Simulation summary

At the PBE0@PBE level, monoclinic Lu2GaAlO6 (space group Cm, monoclinic) shows a calculated Eg of 6.02 eV.

At the DFT (PBEsol) level, hcp magnesium metal (-1% isotropic strain within the (0001) plane) shows a calculated Eg of 0.00 eV. Measurements on unstrained Mg (hex, P63/mmc) find a band gap of 0 eV (a metal, no gap).

According to HSE03, K2NiO2 (space group I4/mmm) has a calculated Eg of 3.28 eV.

At the r2SCAN+rVV10 level, hexagonal ScTi6Nb (space group P-6m2, hexagonal) shows a calculated Eg of 0.00 eV.